Simulation summary

transition-state theory with Eckart tunneling on r2SCAN-D4//ωB97X-D3(BJ) gives the gas-phase protolysis Pt(CH3)2(CO)2 + HI → Pt(CH3)I(CO)2 + CH4 (remark: the same calculation in ωB97M-V missed its lab check on rates) a log₁₀ of the rate coefficient in cm³ molecule⁻¹ s⁻¹ at 100 °C in the high-pressure limit of -19.9, a log₁₀ of the rate coefficient in cm³ molecule⁻¹ s⁻¹ at 200 °C in the high-pressure limit of -18.6, a log₁₀ of the rate coefficient in cm³ molecule⁻¹ s⁻¹ at 300 °C in the high-pressure limit of -17.7 and a log₁₀ of the rate coefficient in cm³ molecule⁻¹ s⁻¹ at 400 °C in the high-pressure limit of -17.0.
HSE06 on r2SCAN geometries predicts that a Zn atom (bonded to 4 O; 3.56 Å from the defect) at two interstitial H from a split H2 (charge 0; as one H on metal and a hydroxyl; the metals nearest to either H are Zn at 1.6 Å, Zn at 2.3 Å, Zn at 2.4 Å, Zn at 2.4 Å and Zn at 2.6 Å) in a-In-Zn-O (cation ratio In:Zn = 1:3) (remark: such values missed their lab check; a learned potential made the glass) has a ⁶⁷Zn NQCC (C_Q) of -15.2 MHz.
HSE06 hybrid DFT predicts that interstitial F near the interface of amorphous HfO2 on amorphous InGaZn4O7 (1.9 Å into the amorphous HfO2 from interface 1, bonded to 3 Hf at charge +1, bonded to 4 Hf at charge -1) (remark: one site in one model) has a net spin moment of the cell at charge -1 of 0.00 μB, a shortest bond distance from the F atom, to a neighbouring Hf, charge state -1 of 2.164 Å and an IAO charge of the F atom, charge state -1 of -0.50 e.
r2SCAN meta-GGA gives a carbon dopant on an aluminum site in ordered In$_{0.5}$Al$_{0.5}$P (P$\bar{4}$m2) a Bader charge of the C atom in charge state +1 of -1.02 e, a Bader charge of the C atom in charge state 0 of -1.49 e and a Bader charge of the C atom in charge state -1 of -1.76 e.